Computed values

At the r²SCAN level, a (101)-oriented surface of Hf3Pd4As4 (Immm) shows a surface energy of 0.75 J/m².